Simulation summary

r²SCAN run on cubic NiSi2 (nickel disilicide) [Fm-3m], freestanding 1.55-nm-thick (111)-oriented thin film, 15 atomic layers thick, Si surface and Ni subsurface layers 0.78 Å apart on each side before relaxation, [10-1] transport at 300 K, resolved by projection onto atom-centered spheres finished: ballistic conductance projected onto layer 1 from the top (Si), normalised to the total = 5.9 %, ballistic conductance projected onto layer 2 from the top (Ni), normalised to the total = 13.9 %, ballistic conductance projected onto layer 3 from the top (Si), normalised to the total = 2.3 %, ballistic conductance projected onto layer 4 from the top (Si), normalised to the total = 2.9 %, ballistic conductance projected onto layer 5 from the top (Ni), normalised to the total = 11.5 %, ballistic conductance projected onto layer 6 from the top (Si), normalised to the total = 3.4 %
a mean-field microkinetic model on r2SCAN+rVV10//rev-vdW-DF2 (worse than guessing on published processes) run on thermal AB-cycle ALD of CoSi2 (A = Co2(CO)8, B = SiH2Cl2) on Si-terminated CoSi2(111), doses: 10 Pa for 2 s then 100 Pa for 10 s, with 5 s purges (remark: this model missed its lab check; growth from the precursor alone may be false; the model has no sink for the precursor's carbon, so any that stays limits growth; some by-products' volatility is assumed; no growth of CoSi2, with solid SiC favoured; that may be false, as this functional puts deposition too far uphill) finished: net areal density of Co atoms added per cycle at 100 °C = 0.00 atoms/nm², net areal density of Si atoms added per cycle at 100 °C = 0.00 atoms/nm²
ωB97M-V//ωB97X-D3(BJ) run on gas-phase dissociative electron attachment e⁻ + tBu → CMe2 + CH3⁻, parent molecule: tert-butyl radical (remark: not checked against measurements; a ground state's spin is unsure) finished: thermodynamic energy threshold E_thr at 0 K = 3.89 eV
ωB97M-V//ωB97X-D3(BJ) run on gaseous MoO2(Me-amd), name: (N,N'-dimethylacetamidinato)dioxomolybdenum finished: E(cation, optimized) − E(cation, neutral geometry) = -0.43 eV, anion relaxation energy (E_relaxed − E_neutral geometry) = -0.35 eV
PBEsol run on 4H polytype of PbTiO3, fully relaxed (remark: not checked against measurements; functionals give different forms of the perovskite cell; functionals give different forms of the 4H hexagonal cell; the 4H hexagonal cell's phonons weren't tested) finished: energy relative to perovskite = 261.1 meV per formula unit
r2SCAN with a full core hole run on am-In2O3, O atom (neighbours In at 2.08 Å (which has 5 O), In at 2.14 Å (6 O), In at 2.18 Å (6 O), In at 2.41 Å (6 O)), non-defective cell, melt-quench realization 1, spectrum broadened by 1 eV, photon energies calibrated using the experimental ZnO peak (remark: not checked against measurements; a learned potential made the glass) finished: maximum cross-section σ_max of the 1st of 2 O K-edge absorption peaks = 1.30 Mb, X-ray absorption cross-section σ at the 2nd of 2 O K-edge peaks = 0.75 Mb
PBEsol run on (0001) face of beta-Si3N4 carrying 6.0 NH2 sites and 6.0 NH sites per nm², band of the rock of NH2 bonded to Si (one mode per cell) at the reacting site after the step N-H* + SiMe2(NMe2)2 → N-SiMe(NMe2)2* + CH4, simulation cell of 1.5 nm² (remark: not checked against measurements; the product may have lower forms) finished: per-cell infrared absorption intensity for light polarized normal to the surface = 41 km/mol
r²SCAN run on amorphous indium gallium zinc oxide with an atomic ratio of In:Ga:Zn = 3:2:1, O atom (bonded to 3 In and 1 Ga at 1.92 to 2.44 Å), melt-quench model no. 1, without defects (remark: such values missed their lab check; a learned potential made the glass) finished: C_Q(¹⁷O) = 3.17 MHz, asymmetry parameter of the nuclear quadrupole interaction = 0.21
r²SCAN run on non-crystalline In-Ga oxide of metal composition In:Ga = 3:1, O atom (bonded to 3 In and 1 Ga; 2.60 Å from the defect) at an O vacancy holding two H (charge +2; as one H on metal and a hydroxyl; the missing O was bonded to 3 In; nearest metals In at 1.8 Å, In at 2.2 Å, In at 2.3 Å, In at 3.7 Å and In at 3.7 Å) (remark: not checked against measurements; a learned potential made the glass; without the cell's charged background, about 0.2 eV higher per unit of positive charge; with the core hole its sign may differ) finished: initial-state ΔBE(O 1s) vs. the O mean in the defect-free film = 0.20 eV, initial-state ΔBE(O 1s) vs. the same atom without the defect = 0.14 eV
HSE06 on r2SCAN+rVV10 geometries run on Sn-doped antipolar orthorhombic Pbca Hf0.5Zr0.5O2 with 18.8% of the cation sites occupied by Sn, zero external stress, random alloy modelled by one Hf13Zr13Sn6O64 SQS (remark: not checked against measurements) finished: calculated band gap E_g (counting any defect levels) = 5.10 eV
r2SCAN with half a core hole run on amorphous indium gallium zinc oxide with an atomic ratio of In:Ga:Zn = 1:3:2, O atom (neighbours Ga at 1.90 Å (which has 3 O), Ga at 1.91 Å (4 O), Zn at 2.17 Å (5 O), In at 2.19 Å (5 O); 2.96 Å from the defect) at an O vacancy (charge 0; the missing O was bonded to 1 In and 2 Ga; nearest metals Ga at 1.5 Å, Ga at 1.6 Å, In at 2.7 Å, Zn at 3.3 Å and In at 3.5 Å) (remark: such values missed their lab check; a learned potential made the glass) finished: O K-edge onset energy relative to that of the same atom in the defect-free cell = -0.51 eV, O K-edge XAS centroid shift vs. the same atom in the defect-free structure = -0.05 eV
PBEsol run on planar-constrained hexagonal h-Al0.67Sc0.33N with 16.7% of the cations replaced by Ga, +3% biaxial strain relative to the wurtzite phase's (0001) plane, one Al24Sc16Ga8N48 SQS cell (remark: not checked against measurements) finished: lattice parameter a = 3.372 angstrom, unit-cell edge c = 4.414 angstrom
DD-PBE0 on HSE06 geometries run on β-gallia [C2/m], C–N defect pair (C_O–N_O), q = 0, S = 1/2, at the O site with 3 Ga neighbors (avg. 1.87 Å) and the O site with 3 Ga neighbors (avg. 1.87 Å), approximately Cs symmetry (remark: this charge is never the stable one) finished: spin population summed over all C atoms = 0.50 electrons, spin population summed over all Ga atoms = 0.20 electrons, spin population summed over all N atoms = 0.14 electrons, spin population summed over all O atoms = 0.15 electrons
harmonic transition-state theory on r2SCAN+rVV10//rev-vdW-DF2 run on SiH3F_ads → SiH3_ads + F_ads on silicon-terminated TaSi2(10-12) (remark: the same calculation in rev-vdW-DF2 missed its lab check on barriers) finished: log10(k_f/s⁻¹) at 200 °C = 7.0, log10(k_f/s⁻¹) at 300 °C = 8.0, log10(k_f/s⁻¹) at 400 °C = 8.7, log10 k_b (s⁻¹ per site, unit coverages) at 300 °C = 7.8, log10 of the reactive sticking probability at 300 °C = -0.1
a mean-field microkinetic model on RPBE//rev-vdW-DF2 (worse than guessing on published processes) run on thermal ALD of Mo on Mo(110) using CpMo(CO)2(η3-C3H5) followed by HCHO, doses: 10 Pa for 2 s then 100 Pa for 10 s, with 5 s purges (remark: this model missed its lab check; the precursor already loosens a ligand as it lands; the model has no sink for the precursor's carbon, so any that stays limits growth; saturation is unsure, as dense layers rebuild the surface; no growth of Mo, with solid C favoured; that may be false, as this functional puts deposition too far uphill) finished: net areal density of Mo atoms added per cycle at 100 °C = 0.00 atoms/nm², net areal density of Mo atoms added per cycle at 200 °C = 0.00 atoms/nm², net areal density of Mo atoms added per cycle at 300 °C = 0.00 atoms/nm², net areal density of Mo atoms added per cycle at 400 °C = 0.00 atoms/nm²
transition-state theory on PBE0-D3(BJ) run on gas-phase reaction Zr(MeCp)2Me(OMe) + H2O → Zr(MeCp)2(OH)(OMe) + CH4 (remark: not checked against measurements; the barrier from the reactants' complex may be much higher) finished: log10 of the reaction frequency per molecule (s⁻¹) in 100 Pa of co-reactant at 200 °C = -3.1, log10 of the reaction frequency per molecule (s⁻¹) in 100 Pa of co-reactant at 300 °C = -2.3, log10 of the reaction frequency per molecule (s⁻¹) in 100 Pa of co-reactant at 400 °C = -1.6